[HSE] Na2WMoO6 (P2_1/c): computed band gap = 0.3 eV
[HSE] Mn7Si3O14 (P2_1): computed band gap = 2.3 eV
[HSE] KYHP3O10 (P-1): computed band gap = 7.5 eV
[r²SCAN] RbAsSeO6 (P312): computed band gap = 3.6 eV
[r2SCAN+rVV10] KTc2O2F9 (P2/c): computed band gap = 1.4 eV
[HSE] BaMnSnS4 (Fdd2): computed band gap = 3.2 eV; vs observed: band gap = 1.9 eV (orthorhombic)
[HSE] CsKMoF6 (P-31c): computed band gap = 2.3 eV
[HSE] PrHBrCl (R3m) (remark: 4f levels left out): computed band gap = 5.0 eV